- CuPN₂ (I4̄2d): AM05 average volume per atom 9.6 Å³/atom
- HfSiGe₂O₈ (P2/m): DFT-PBEsol conduction-band effective mass 0.38 m_0
- Al4TeS5 (P1): DFT-r2SCAN total (electronic + ionic) dielectric constant 7.8
- Mg₃Nb₂O₈ (R3̄m), lattice fixed to that of Mg₃V₂O₈: revM11 theoretical E_g 11.86 eV
- CdHg₃Te₄ (Pmm2): DFT-PBEsol lowest Γ-point phonon frequency excluding acoustic modes (imaginary reported as negative) 20.28 cm^-1
- Pb₃HgSTe₃ (Pm): DFT-r2SCAN average volume per atom 37.9 Å³/atom
- LaTa₂Ru₃ (P4/mmm): HSE03 average volume per atom 17.8 Å³/atom
- Mg₂ZnO₃ (Pmmm): DFT-PBEsol (remark: without LO-TO splitting) highest phonon wavenumber at q = 0 (without LO–TO splitting) 605 cm^-1